Crystal; Space group; System; Functional; Result
GaBAs₂; #160; (0001)-plane biaxial strain: +2.4%, cell clamped out of plane; DFT-PBEsol; "energy relative to the unstrained cell 12.17 meV/atom; mean in-plane stress, positive in tension 4.711 GPa"
B1 SrO; -; (111) biaxial strain, ε = +0.5%; PET-MAD-S 1.6+D3(BJ) (machine-learned potential); "energy relative to the unstrained cell 0.423 meV/atom; mean in-plane stress, positive in tension 0.850 GPa"
AlAs; -; (111) biaxial strain, ε = +1.6%; GFN1-xTB (tight binding); "energy relative to the unstrained cell 4.151 meV/atom; mean in-plane stress, positive in tension 1.905 GPa"
cubic diamond (C); -; +0.8% axial strain in the [001] direction; PET-OMat-S (machine-learned potential); "energy relative to the unstrained cell 1.160 meV/atom; uniaxial stress, positive in tension 7.938 GPa"
Sr₂ZnN₂; #139; (001) biaxial strain, ε = +2.25%; DFT-PBEsol; "energy relative to the unstrained cell 7.784 meV/atom; mean in-plane stress, positive in tension 2.906 GPa"
GaAl3N4; I-42m; -4.5% biaxial strain in the (100) plane; SevenNet-0+D3(BJ) (machine-learned potential); "energy relative to the unstrained cell 35.73 meV/atom; mean in-plane stress, positive in tension -12.76 GPa"
B₂NAs; #115; +3% strain along the [110] axis, no transverse cell relaxation; revTPSS; "energy relative to the unstrained cell 9.438 meV/atom; uniaxial stress, positive in tension 10.69 GPa"
gray tin (Sn); -; (110) biaxial strain, ε = -0.8%; PET-OMat-S (machine-learned potential); "energy relative to the unstrained cell 1.019 meV/atom; mean in-plane stress, positive in tension -0.573 GPa"
B2 MgAg; -; (110) biaxial strain, ε = +2.4%; EAM (force field); "energy relative to the unstrained cell 8.576 meV/atom; mean in-plane stress, positive in tension 2.736 GPa"
omega-phase Ti; -; +1% strain along the [11̄00] axis, no transverse cell relaxation; EAM (force field); "energy relative to the unstrained cell 0.990 meV/atom; uniaxial stress, positive in tension 1.726 GPa"
β-BaCu₂S₂; -; (001) biaxial strain, ε = +1.5%; DFT-PBEsol; energy relative to the unstrained cell 2.241 meV/atom
TiSiC₂; #160; (0001) biaxial strain, ε = +1%; DFT-PBEsol; "energy relative to the unstrained cell 2.500 meV/atom; mean in-plane stress, positive in tension 3.899 GPa"
CuAu-ordered Ga₀.₅Al₀.₅N; -; (001)-plane biaxial strain: +1%, cell clamped out of plane; r2SCAN+rVV10; "energy relative to the unstrained cell 2.946 meV/atom; mean in-plane stress, positive in tension 4.416 GPa"
AlBN₂; #160; (0001)-plane biaxial strain: +1.6%, cell clamped out of plane; optB88-vdW; "energy relative to the unstrained cell 7.395 meV/atom; mean in-plane stress, positive in tension 8.594 GPa"
cubic BaF₂; #225; +1.5% axial strain in the [110] direction; DFT-PBEsol; "energy relative to the unstrained cell 0.915 meV/atom; uniaxial stress, positive in tension 1.025 GPa"
half-Heusler TiCoSb; #216; (001) biaxial strain, ε = +2.4%; WC; "energy relative to the unstrained cell 16.96 meV/atom; mean in-plane stress, positive in tension 6.950 GPa"
2H-SiC; #186; (101̄0) biaxial strain, ε = -1.5%; EDIP (force field); "energy relative to the unstrained cell 7.253 meV/atom; mean in-plane stress, positive in tension -7.615 GPa"
AlBPSb; #156; +0.8% axial strain in the [0001] direction; DFT-r2SCAN; "energy relative to the unstrained cell 0.857 meV/atom; uniaxial stress, positive in tension 1.773 GPa"
L12 ScPt₃; -; +4.5% strain along the [001] axis, no transverse cell relaxation; PET-MAD-S 1.6 (machine-learned potential); "energy relative to the unstrained cell 23.05 meV/atom; uniaxial stress, positive in tension 10.13 GPa"
InAl₂P₂As; #119; (001) biaxial strain, ε = -3%; PBEsol+D3; "energy relative to the unstrained cell 14.25 meV/atom; mean in-plane stress, positive in tension -3.458 GPa"
GaAs; -; -1.5% strain along the [110] axis, no transverse cell relaxation; GFN1-xTB (tight binding); "energy relative to the unstrained cell 1.761 meV/atom; uniaxial stress, positive in tension -1.558 GPa"
cubic Li₃Sb; -; -1% axial strain in the [111] direction; vdW-DF-cx; "energy relative to the unstrained cell 0.611 meV/atom; uniaxial stress, positive in tension -1.067 GPa"
CuAu-type In₀.₅Ga₀.₅P; -; (001) biaxial strain, ε = +2%; MACE-MPA-0 (machine-learned potential); "energy relative to the unstrained cell 5.819 meV/atom; mean in-plane stress, positive in tension 1.901 GPa"
rock-salt ScN; Fm-3m; +2.25% biaxial strain in the (001) plane, other dimensions held; SevenNet-l3i5 (machine-learned potential); "energy relative to the unstrained cell 15.98 meV/atom; mean in-plane stress, positive in tension 9.240 GPa"